r2SCAN ΔSCF on r2SCAN+rVV10 geometries gives a C atom (bonded to 3 H and Si; one of 3 alike) of intact adsorbed SiHMe3 on bare monoclinic-phase HfO2 (001) substrate (at a coverage of 0.95/nm²) (remark: its lab check passed, but had no case like this; the surface is metastable, as it has a lower form; at best metastable, as a reacted form is lower) a C 1s core ionization energy (relative to the vacuum level of the surface with no adsorbate, calibrated using one experimental peak) of 289.92 eV.

r2SCAN ΔSCF on r2SCAN+rVV10 geometries predicts that a C atom (in CHO; bonded to H and O, and to N of the surface) of reacted CO (turned into CH2NO (with NH2 from the slab, on Si)) on low-cristobalite SiO2(101) covered with NH2 at an areal density of 4.9 nm⁻² (at a coverage of 0.61/nm²) (remark: its lab check passed, but had no case like this; one of several forms of this termination; the surface is metastable, as it has a lower form; other products may be lower; less sure, as electrons probably drifted into a level that the hole pulls down) has a C 1s core ionization energy (relative to the vacuum level of the surface with no adsorbate, calibrated using one experimental peak) of 292.37 eV.